amorphous SiO2 surface bearing 4.1 OH groups per nm², reaction O-H* + WCl5 → O-WCl4* + HCl at a full inhibitor layer of acetic acid (bound by AcOH + OH* → C2H3O2* + H2O; 3.4 per nm²), less one molecule per cell,, 1.45 nm² surface unit cell
functional: r2SCAN+rVV10
remark: not checked against measurements; one patch of a glass that a learned potential made; the slab has a lower form
reaction energy to the fully separated products, referenced to the separated reactants: -0.02 eV